DFT results

Pd2Sc3 in R-3, rhombohedral, neutral Vac_{Sc} center (5-fold site), 30-atom supercell, Sc-rich conditions by r2SCAN+D3(BJ)-ATM+SOC (remark: doubtful: it includes the strain energy of another functional's geometry) -> formation enthalpy 2.60 eV
La2ScPt3Si4 in P-4m2 by hybrid DFT (HSE06) -> DOS within ~0.4 eV of E_F 0.330 states/eV per atom